formula	symmetry	system	method	remark	result
Mg2CdSnO4	P4mm	-	PBE	-	formation energy -1.62 eV/atom
C3NbTaTi	P3m1	(10-10)-plane biaxial strain: +0.75%	LDA	-	lattice constant c 7.608 Å; density 9.381 g/cm³; mean distance to the nearest neighbour 2.177 Å; shortest distance from Ti to its first shell of neighbours 2.154 Å; longest distance from Ti to its first shell of neighbours 2.186 Å; strain normal to the (10-10) plane -0.461 %
Ag4O5Te	P-1	-	PBEsol	-	volume 13.8 Å³/atom
BaNaO6TaZr	F-43m	-	r²SCAN	-	calculated band gap 3.28 eV
2H-tin disulfide	P-3m1	-	PBE+D3(BJ)	-	volume 22.6 Å³/atom
CNTi2	P4/mmm	-	SevenNet-0 (machine-learned potential)	-	lowest optical phonon at the zone centre (negative if imaginary) 197.6 cm⁻¹
Hf2Zr2S3Se5	P3m1	+2% biaxial strain in the (0001) plane	PBE+D3(BJ)	-	strain normal to the (0001) plane -0.860 %
C5Ta3Zr2	I4/mmm	-	LAK	doubtful: it includes the strain energy of another functional's geometry	formation energy -0.78 eV/atom